Calculated properties

compound	system	theory	remark	¹¹⁵In C_Q [MHz]
a-InZnO (In:Zn = 5:1)	In atom (bonded to 5 O at 2.10 to 2.37 Å), defect-free quenched configuration #6	r²SCAN with semicore states	such values missed their lab check, which had only other elements; a learned potential made the glass	309